Within DFT (LDA), InGaAlSb3 [P3m1] (remark: doubtful: it includes the strain energy of another functional's geometry) is found to have a formation energy of -0.10 eV/atom.

Within PET-OMAD-S (machine-learned potential), GaSc2N3 [P3m1] is found to have a formation energy of -1.35 eV/atom.

Within DFT-PBE, SnGe7 [Pmm2] is found to have a formation energy of 0.02 eV/atom.

Na2MnInF7 [Ima2] was studied in PBE+U, where its formation energy equals -2.95 eV/atom.

TaNb3P4 [Pmm2] was studied in PET-MAD-S 1.6 (machine-learned potential), where its formation energy equals -0.87 eV/atom.

Zr2VRu3Si3 [Amm2] was studied in PET-OMat-S (machine-learned potential), where its formation energy equals -0.77 eV/atom.

WC2SiO8 [P3] was studied in DFT-PBE (remark: doubtful: it includes the strain energy of another functional's geometry), where its formation energy equals -1.35 eV/atom.

Within RPBE, InGa6Sb7 [R3m] is found to have a formation energy of -0.19 eV/atom.

BiSb3S6 [Cm] was studied in MACE-MPA-0+D3(BJ) (machine-learned potential), where its formation energy equals -0.38 eV/atom.

Within PET-MAD-S 1.6 (machine-learned potential), Zn2SSe [P3m1] is found to have a formation energy of -0.93 eV/atom.

Within DFT (LDA), WMoS4 [P-6m2] is found to have a formation energy of -1.08 eV/atom.

NbSnS3Se [P3m1] was studied in DFT-PBEsol (remark: doubtful: it includes the strain energy of another functional's geometry), where its formation energy equals -0.68 eV/atom.